1. Al6C3N2 (space group R-3m, #166), Si_N, 1 in 6: PBE a 3.322 Å, c-axis length 41.33 Å, ⟨d⟩ from the doped site to its 4 NNs 2.347 Å, volume change per atom 4.974 %
2. HfTi4S5Se5 (space group P3m1): r2SCAN+D3(BJ) a 3.518 Å, c-axis length 29.47 Å
3. Hf3S5Se, As_S (site 1 of 2) in a sheet, 20% As: r2SCAN a 6.293 Å, vertical height h between the lowest and highest atoms 3.138 Å, ⟨d⟩ from the doped site to its 3 NNs 2.698 Å, relative variation of the area per atom -1.389 %
4. ordered Sn0.125Si0.375Ge0.5 (space group Amm2, #38), under -2% of biaxial strain in the (001) plane: PBE a 3.979 Å, lattice constant b 7.976 Å, c-axis length 11.71 Å
5. GaAl2P2As (space group P1, #1): PBE a 3.938 Å, lattice constant b 6.472 Å, c-axis length 10.42 Å
6. Hf2ZrS6 (space group C2/m, #12): PBE+D3(BJ) a 13.07 Å, lattice constant b 3.611 Å, c-axis length 8.491 Å, D_calc 5.469 g/cm³, average nearest-neighbor distance 2.537 Å, lattice parameter β (conventional cell) 104.0 degrees
7. Cd2PCl (space group R3m, #160), under +2.4% of biaxial strain in the (0001) plane (on the ordered crystal's own axes): PBEsol a 4.392 Å, c-axis length 20.09 Å
8. Pb3Se2Te (space group C2/m, #12): PBE a 7.780 Å, lattice constant b 13.43 Å, c-axis length 4.470 Å